Simulation summary

According to HSE, TaNbIn (I4mm) has a density of states within about 0.4 eV of the Fermi level of 0.555 states/eV per atom.